{"formula": "orthorhombic calcium yttrium scandium oxide (CaYScO4)", "sg": "Pnma", "xc": "r²SCAN", "D_calc [g/cc]": 4.50, "ΔE vs. competing phases [meV atom⁻¹]": 27, "atomization energy per atom [eV atom⁻¹]": 6.75}
{"formula": "trigonal cesium thorium zirconium nitride (CsTh2Zr3N6)", "sg": "P-3m1", "xc": "r2SCAN+rVV10", "E_form [eV atom⁻¹]": -1.64}
{"formula": "PbZn4SnO4", "sg": "P1", "xc": "r2SCAN+rVV10", "E_form [eV atom⁻¹]": -1.23}
{"formula": "monoclinic Ge3Mo2O12", "sg": "P21/c", "xc": "r2SCAN+rVV10", "magnetization M [μB/atom]": 0.00}
{"formula": "rhombohedral titanium platinum gold carbide (Ti3Pt2Au2C2)", "sg": "R-3m", "xc": "r²SCAN", "E_form [eV atom⁻¹]": -0.68}
{"formula": "rhombohedral titanium manganese iron silicide (TiMnFe4Si2)", "sg": "R-3m", "xc": "r²SCAN", "incompressibility [GPa]": 241}
{"formula": "monoclinic Ag16Cd7Mn2Sn7Te24S6I2", "sg": "Cm", "xc": "r²SCAN", "D_calc [g/cc]": 5.65, "ΔE vs. competing phases [meV atom⁻¹]": 57, "atomization energy per atom [eV atom⁻¹]": 2.76}
{"formula": "Li2MgSiTe4", "sg": "I-42m", "xc": "HSE", "calculated Eg (direct) [eV]": 2.31, "calculated Eg (with SOC) [eV]": 2.02}
{"formula": "orthorhombic aluminum titanium molybdenum oxide (Al16Ti7MoO40)", "sg": "Pmm2", "xc": "HSE", "calculated Eg (with SOC) [eV]": 2.26, "D_calc [g/cc]": 3.83, "ΔE vs. competing phases [meV atom⁻¹]": 28}
{"formula": "hexagonal hafnium rhodium arsenide (HfRhAs)", "sg": "P63mc", "xc": "r²SCAN", "D_calc [g/cc]": 11.01, "atomization energy per atom [eV atom⁻¹]": 5.88, "density of states at the Fermi level [per eV per atom]": 0.009}
{"formula": "tetragonal silicon ditelluride", "sg": "I-4", "xc": "r²SCAN", "D_calc [g/cc]": 3.20, "ΔE vs. competing phases [meV atom⁻¹]": 31, "atomization energy per atom [eV atom⁻¹]": 3.14, "lab value": "SiTe2 (CdI2 type, P-3m1): density 4.39 g/cm³ (pycnometry)"}
{"formula": "tetragonal Sr2ThSi4O12", "sg": "P4/nbm", "xc": "an optimally tuned hybrid (PBE-based)", "optimally tuned short-range exact-exchange fraction [%]": 33.7, "Wannier spread Ω of the orbital used for tuning [Å²]": 0.99}
{"formula": "CaPdAs", "sg": "I41md", "case": "(112) surface", "xc": "r²SCAN", "remark": "on the Pd side of (112), next to Ca and Pd", "r²SCAN co-adsorption energy of adjacent H2 fragments [eV]": -0.38}
{"formula": "orthorhombic platinum scandium telluride (Pt3Sc2Te3)", "sg": "Imm2", "xc": "r²SCAN", "incompressibility [GPa]": 90}
{"formula": "orthorhombic Ba4Al6O12(O2)", "sg": "Cmc21", "xc": "r²SCAN", "electronic part of the relative permittivity at the r²SCAN level": 2.67}
{"formula": "monoclinic Tl2Ga2SeS3", "sg": "C2/c", "xc": "r²SCAN", "magnetization M [μB/atom]": 0.00}
{"formula": "Na15W4O20", "sg": "P-1", "xc": "r2SCAN+U", "D_calc [g/cc]": 4.84, "ΔE vs. competing phases [meV atom⁻¹]": 31}
{"formula": "tetragonal CdIn2GeN4", "sg": "I-42m", "xc": "HSE06 with spin-orbit coupling where it matters, at 300 K", "HSE06 density-of-states hole mass mdh [m_0]": 1.18}
{"formula": "orthorhombic Cu2GeSe2S", "sg": "Imm2", "case": "(010) face", "xc": "RPBE", "RPBE adsorption energy of O [eV]": 2.13, "adsorption energy of OOH calculated with the RPBE functional [eV]": 4.40, "E_ads(O) − E_ads(OOH) (RPBE) [eV]": -2.27}
{"formula": "Rb2KGaO(O2)2", "sg": "P-1", "xc": "r²SCAN", "incompressibility [GPa]": 35}
{"formula": "hexagonal yttrium gold oxide (YAuO2)", "sg": "P63/mmc", "xc": "a search for surface states (r2SCAN)", "calculated band gap of the surface at the semilocal level [eV]": 2.91}
{"formula": "orthorhombic lanthanum ruthenium germanide (La2Ru3Ge5)", "sg": "Ibam", "xc": "r²SCAN", "V/N [Å³/atom]": 18.7}
{"formula": "monoclinic magnesium indium selenide (Mg2In2Se5)", "sg": "Pm", "case": "scheme: MBD-FI, parts: layers", "xc": "HSE06+MBD-FI (on r2SCAN+rVV10's structures)", "exfoliation energy at the HSE06+MBD-FI level [meV/Å²]": 21.2}
{"formula": "tetragonal cadmium silicon arsenide", "sg": "P-4m2", "xc": "r2SCAN+rVV10", "magnetization M [μB/atom]": 0.00}